Crystal; Symmetry; Theory; Result
RbVO(PO4); P212121; r2SCAN+U; "effective density of states at the valence band edge at 300 K 1.6e+21 cm^-3; E(VB) − E(VB−1) in the spin channel of the valence-band maximum 0.00 eV; energy separation between the spin-up and spin-down valence-band maxima 1.78 eV"
hafnium titanium telluride HfTiTe4; P2/m; HSE06; calculated E_gap 0.00 eV
Cs3K2AgBi2; R-3m; r2SCAN+rVV10; "average Bader volume of Cs 41.6 Å^3; average Bader volume of K 25.2 Å^3; average Bader volume of Ag 32.4 Å^3; average Bader volume of Bi 65.2 Å^3"
barium strontium tantalum oxide Ba5Sr2Ta3O15; I4; r2SCAN; net spin magnetisation including spin-orbit coupling 0.99 μB per formula unit